Simulation summary

Crystal & Space group & System & Functional & Result \\
\hline
AgSnTe2 & R-3m & (11-26) surface & r2SCAN+rVV10 & surface energy 0.5 J/m² \\
ScRuAl & I4mm & - & r2SCAN meta-GGA & volume 16 Å³ per atom \\
Hf14ZrMoO32 & P1 & - & r2SCAN meta-GGA & formation energy -3.7 eV per atom \\
Hg₂CdTe₂Se & Cmc2₁ & - & HSE06+D3 & theoretical band gap 0.6 eV \\